Simulation summary

compound; symmetry; method; formation energy [eV per atom]
trigonal SiCF2; #156; r2SCAN meta-GGA; -1.44
rhombohedral Zr4P3Te2; #166; r²SCAN+rVV10; -1.34
orthorhombic KP2N3F2; #30; r2SCAN meta-GGA; -1.50
ThNF; P4/nmm; r²SCAN+rVV10; -3.17